r2SCAN ΔSCF on r2SCAN+rVV10 geometries run on dehydrated amorphous SiO₂ surface exposing strained silicon atoms and bearing 1.4 free OH groups per square nanometer, Si atom (in F3Si; bonded to 3 F, and to O of the surface) of reacted SiF4 (split into F3Si (on O) and F (on Si)), coverage 0.69 per nm² (remark: not checked against measurements; one small patch, and a learned potential made the glass; the surface is metastable, as it has a lower form; other products may be lower) finished: Si 2p3/2 binding energy shift relative to Si bonded to 4 F in gas-phase SiF₄ = -1.33 eV, initial-state term of ΔEB(Si 2p3/2) relative to Si attached to 4 F in SiF₄ gas = -0.08 eV, Si 2p3/2 BE shift due to final-state effects, referenced to Si with 4 bonded F neighbors in SiF₄ vapor = -1.25 eV